Simulation summary

diffusion of the interstitial O along the (112)[1-10] symmetric tilt grain boundary in θ-CuAl2 was studied in r²SCAN (remark: not checked against measurements), where its segregation energy from the same defect in bulk CuAl2 (negative if bound) equals -0.20 eV.